Within r2SCAN0+SOC, AgInAt$_{4}$ (space group No. 82) is found to have a theoretical E$_{g}$ of 2.08 eV.
Within rev-vdW-DF2, PdS$_{2}$Cl$_{2}$ (space group No. 12) is found to have a theoretical E$_{g}$ of 0.00 eV.
Within PBE0, LiCN (space group No. 160) is found to have a theoretical E$_{g}$ of 7.35 eV.
Within hybrid DFT (HSE06), intermetallic TaIr$_{2}$In (space group No. 225) is found to have a theoretical E$_{g}$ of 0.00 eV.
Within rev-vdW-DF2, K2NaIBr2 (space group Immm) is found to have a theoretical E$_{g}$ of 3.48 eV.
Ag$_{4}$Au$_{2}$TaNbS$_{8}$ (space group No. 115) ((001) biaxial strain, ε = -3%) was studied in hybrid DFT (HSE06), where its theoretical E$_{g}$ equals 2.20 eV.
Within hybrid DFT (HSE06), GaAsO$_{3}$ (space group No. 160) is found to have a theoretical E$_{g}$ of 4.32 eV.
Within hybrid DFT (HSE06), cadmium magnesium telluride (CdMgTe$_{2}$) (space group No. 25) is found to have a theoretical E$_{g}$ of 2.26 eV.